Within rev-vdW-DF2, the step from cyclo[CH(O)CHCHCHCHCH]* and O* (initial state) to cyclo[CCHCH(O)CHCHCH]* and OH* (final state) on the Ru(101̄5) facet (remark: this method missed its lab check) is found to have an activation barrier from the separately adsorbed reactants of 1.21 eV.
Within RPBE//rev-vdW-DF2, the conversion of adsorbed N₂H₄ and adsorbed oxygen into adsorbed NH₂NH and adsorbed OH on Mo(111) (remark: the top lies below the separated reactants or products) is found to have an activation barrier from the separately adsorbed reactants of -0.02 eV.